Simulation summary

Crystal; Symmetry; Theory; Result
Cs5O6Pa; C2/m, no. 12; r2SCAN+rVV10; site-resolved magnetic moment (Pa) 0.16 μ_B
K3AuS2; R-3c; r2SCAN+rVV10; "average Bader volume per K atom 23.0 Å^3; average Bader volume per Au atom 36.0 Å^3; average Bader volume per S atom 39.1 Å^3"
Ho3Na3S8Sn; R-3m, no. 166; r2SCAN meta-GGA; "me* (DOS) 0.42 m₀; conduction-band effective DOS at room temperature 6.8e+18 per cm³; energy separation between the two lowest conduction bands 1.85 eV; effective mass of holes 1.0 m₀; hole DOS mass mdh 2.3 m₀; effective density of states at the valence band edge at room temperature 8.7e+19 per cm³"
Mn3O6Pa; P1, no. 1; r2SCAN+U; "E above hull 86 meV atom⁻¹; D_calc 6.60 g cm⁻³; ΔHf (incl. SOC) -2.646 eV/atom"